First-principles data

crystal; space group; case; theory; remark; CBM effective mass [m_0]
ThZrTiO6; Cm; +1.6% uniaxial strain along [100], other dimensions held; DFT-PBEsol; doubtful; 3.58